Simulation summary

According to r2SCAN+U, the (01-15) surface of Mn3MoO6 in R3 (remark: may be polar) has a surface energy of 1.0 J/m2.
At the DFT-r2SCAN level, Ti$_4$FeCoRh$_4$Sn$_4$ in P-42m, #111 shows a shear modulus of 59 GPa and a Young's modulus of 158 GPa.
At the DFT-r2SCAN level, K$_2$Ba$_2$SCl$_4$ in C2/m, #12 shows a volume of 37 Å³/atom.
At the DFT-r2SCAN level, ScIrTe in F-43m shows a shear modulus of 61 GPa and a Young's modulus of 160 GPa.
At the DFT-r2SCAN level, ScNb$_2$Pd in P4/nmm, #129 shows a volume of 18 Å³/atom.
At the r2SCAN+rVV10 level, the (001) surface of Fr3KPt2BiSb3 in P21/m shows an ionization potential of 2.3 eV.
At the DFT-r2SCAN level, Y$_2$CuHfO$_6$ in Pmc2$_1$, #26 shows a volume of 13 Å³/atom.
At the DFT-r2SCAN level, Ca$_2$VMoN$_4$ in P6$_3$/mmc, #194 (remark: the magnetic order is undecided) shows a magnetic moment of 0.1 μB/atom.
At the DFT-r2SCAN level, Mn2Co2C in P4/mmm shows a largest atomic moment of 3.04 μB, a magnetisation of 1.94 T, a size of the spin polarisation at Fermi level of 11 % and a lead of parallel spins over the best other order of 98 meV per magnetic atom.
According to spin-polarised G0W0@HSE06, Na$_2$CuO$_2$ in Immm, #71 (start: HSE06) has a margin from the conduction edge up to the lowest empty d level by G0W0 from HSE06 of 1.09 eV.
At the r2SCAN+U level, CrTc$_2$O$_2$F$_7$ in C2/c, #15 shows a shear modulus of 43 GPa and a Young's modulus of 93 GPa.
At the DFT-r2SCAN level, InIr$_2$O$_6$ in P2$_1$/m, #11 shows a formation energy of -1.1 eV/atom.